Computed values

Q: What does DFT (r2SCAN) give for Sc3GeSi4 (space group Amm2)?
A: The total magnetic moment per atom is 0.00 Bohr magnetons per atom.

Q: What does DFT (r2SCAN) give for ScB$_3$C$_3$ (space group P$\bar{6}$2m)?
A: The total magnetic moment per atom is 0.00 Bohr magnetons per atom.

Task: estimate the r2SCAN+rVV10 result for TiTa$_3$S$_6$ (space group Cmcm) (remark: the magnetic order is undecided).
Answer: total magnetic moment per atom 0.01 Bohr magnetons per atom

Task: estimate the DFT (PBEsol) result for AlTa$_3$N$_4$ (space group P6$_3$/mmc).
Answer: total magnetic moment per atom 0.00 Bohr magnetons per atom

Task: estimate the r2SCAN+rVV10 result for ordered Rb$_{0.125}$Na$_{0.875}$CO$_2$ (space group P1).
Answer: total magnetic moment per atom 0.00 Bohr magnetons per atom

Q: What does hybrid DFT (HSE06) give for Sr$_3$Zn$_4$As$_2$O$_4$ (space group I4/mmm)?
A: The total magnetic moment per atom is 0.00 Bohr magnetons per atom.

Task: estimate the r2SCAN+rVV10 result for Rb$_3$Ga$_5$As$_{14}$ (space group P23).
Answer: total magnetic moment per atom 0.00 Bohr magnetons per atom

Q: What does r2SCAN+rVV10 give for GaNbSi$_{22}$O$_{48}$ (space group C2)?
A: The total magnetic moment per atom is 0.00 Bohr magnetons per atom.

Task: estimate the DFT (r2SCAN) result for Ti$_2$PtB$_3$ (space group P$\bar{3}$m1).
Answer: total magnetic moment per atom 0.00 Bohr magnetons per atom

Task: estimate the DFT (r2SCAN) result for Hf$_7$SnO (space group P3m1).
Answer: total magnetic moment per atom 0.00 Bohr magnetons per atom

Task: estimate the r2SCAN+rVV10 result for CsY$_{10}$O$_{10}$ (space group P4/nmm).
Answer: total magnetic moment per atom 0.03 Bohr magnetons per atom

Task: estimate the r2SCAN+U result for Ba$_2$ZnNiO$_5$ (space group Pmc2$_1$).
Answer: total magnetic moment per atom 0.00 Bohr magnetons per atom

Task: estimate the DFT (r2SCAN) result for Ba$_2$CdO$_3$ (space group Cmc2$_1$).
Answer: total magnetic moment per atom 0.00 Bohr magnetons per atom

Task: estimate the DFT (r2SCAN) result for Na5Au3Hf4O12 (space group Cmcm).
Answer: total magnetic moment per atom 0.00 Bohr magnetons per atom

Task: estimate the DFT (r2SCAN) result for Sr$_2$InMoO$_5$N (space group Cmc2$_1$).
Answer: total magnetic moment per atom 0.00 Bohr magnetons per atom

Q: What does hybrid DFT (HSE06) give for LiMg$_{14}$InSe$_2$S$_{14}$ (space group P4/mmm)?
A: The total magnetic moment per atom is 0.00 Bohr magnetons per atom.